Within transition-state theory on r²SCAN+rVV10, tetrakis(dimethylamido)hafnium adsorbed on a full inhibitor layer of imidazole (bound by imidazole + OH* → C3H3N2* + H2O; 3.3 per nm²), less one molecule per cell, on OH-terminated amorphous HfO2 (6.7 OH nm⁻²) (1.19 nm² of surface per supercell) (remark: not checked against measurements; a better pose may have been missed; one patch of a glass that a learned potential made; with estimated vibrations) is found to have an Arrhenius activation energy E_a,des for desorption of the intact molecule, T = 250 °C of 1.15 eV, a log10 of the prefactor of molecular desorption in s⁻¹ at 250 °C of 19.1, a log10 of the rate constant for non-dissociative desorption in s⁻¹ at 150 °C of 5.3, a log10 of the rate constant for non-dissociative desorption in s⁻¹ at 250 °C of 8.0 and a log10 of the rate constant for non-dissociative desorption in s⁻¹ at 350 °C of 9.8.